DFT results

At the r2SCAN+rVV10 level, HF adsorbed on α-quartz SiO2(10-10) with 7.6 vicinal silanols per nm² (adsorbed without dissociation, 0.76/nm²) shows a shortest F-H···O hydrogen bond length, from adsorbate H to acceptor O of 1.51 angstrom and a maximum change in F–H bond length upon adsorption of 0.053 angstrom.